Compound	Space group	System	Method	Remark	Result
TiMo₂TaTe₈	No. 187	-	r²SCAN+rVV10	-	volume 26.8 Å³ per atom
Co₅In₂Ni	No. 160	+2% biaxial strain in the (10-10) plane	HSE06	-	theoretical band gap 0.00 eV
SrNiPdSi	No. 160	-	r2SCAN	-	density 5.873 g/cm³; mean distance to the nearest neighbour 2.591 Å; lattice constant a 4.142 Å; lattice constant c 16.03 Å; mean distance from the Pd site to its 6 nearest neighbours 2.499 Å
Ga3B3As4Bi2	P3m1	on the lattice of Ga3B3As4Sb2	rSCAN	-	density of states within about 0.4 eV of the Fermi level 0.137 states/eV per atom
CsGaCl₃	No. 221	-	PBEsol	-	lowest optical phonon at the zone centre (negative if imaginary) 60.57 cm⁻¹
RbGeTe2	I4/mcm	on the lattice of RbSnTe2	LAK	-	density of states within about 0.2 eV of the Fermi level 0.403 states/eV per atom
TaMnPt6	P4/mmm	-	PBEsol	-	density 19.45 g/cm³; mean distance to the nearest neighbour 2.758 Å; lattice constant a 5.545 Å; lattice constant c 3.905 Å; mean distance from the Pt site to its 12 nearest neighbours 2.769 Å
Nb₂Au₃	No. 139	-	PBEsol	-	density of states within about 0.2 eV of the Fermi level 0.677 states/eV per atom
Hf₃Pt₂PdAl₃	No. 189	-	PBEsol	-	elastic constant C33 202.2 GPa; elastic constant C44 104.8 GPa; Poisson's ratio (Hill average) 0.303; longitudinal speed of sound in a polycrystal 4.744 km/s; transverse speed of sound in a polycrystal 2.521 km/s; elastic Debye temperature 325.4 K
Ba₂BiBr	No. 166	-	r2SCAN	-	bulk modulus 21 GPa
TaMn₂Ga	No. 123	-	LDA	-	volume 12.7 Å³ per atom
Li₂PbF₆	No. 162	-	PBEsol+SOC	doubtful	hole mass (harmonic mean over directions) 5.995 m_e
Cu₂ScAlSe₄	No. 39	-	r2SCAN	-	formation energy -0.91 eV per atom
RbLaO₂	No. 166	-	GW (G0W0@PBEsol)	-	theoretical smallest direct gap 4.791 eV
NbRu₂Al	No. 123	P4/mmm order with 33% unlike pairs	PBEsol	-	density of states within about 0.4 eV of the Fermi level 0.355 states/eV per atom; energy relative to the Fm-3m order 67.68 meV/atom
Fe₆AlGaSi₄	No. 191	-	PET-OMat-S (machine-learned potential)	-	bulk modulus 173 GPa
D019 Fe₃Ga	-	+1% uniaxial strain along [0001]	CHGNet 0.3.0 (machine-learned potential)	-	energy relative to the unstrained cell 0.469 meV/atom; uniaxial stress, positive in tension 1.290 GPa
α-Bi₂SeO₅	No. 39	+5.4% shear strain between [001] and [100]	r²SCAN+D3(BJ)	-	hole mass (harmonic mean over directions) 2.260 m_e; energy relative to the unstrained cell 3.363 meV/atom; shear stress 1.254 GPa
Ba2GaNbO6	Fm-3m	-	HSE06+BSE	-	binding energy of the lowest direct exciton 0.833 eV; refractive index at 589 nm with excitons 2.263
Sr₃Cu₂Zn₂As₄	No. 164	-1.2% biaxial strain in the (0001) plane	PBEsol	-	volume 21.5 Å³ per atom
Ir₈Li₃HgGe₄	No. 139	-	HSE06	-	formation energy -0.23 eV per atom
NbWMoSe₆	No. 8	at 3 GPa	rev-vdW-DF2	-	theoretical band gap 0.00 eV
Sc2SbS	R-3m	-	vdW-DF3-opt1	-	formation energy -1.53 eV per atom
Cr₃W₂	No. 12	-	PBEsol	without LO-TO splitting	highest zone-center phonon frequency 309 cm⁻¹